Q: What does r²SCAN give for EuGdAs (space group I4/mmm)?
A: The atomic volume is 27.7 Å^3/atom.

Q: What does r²SCAN give for W11Pr4Ra9O48 (space group #1) (spin polarisation off)?
A: The atomic volume is 17.0 Å^3/atom.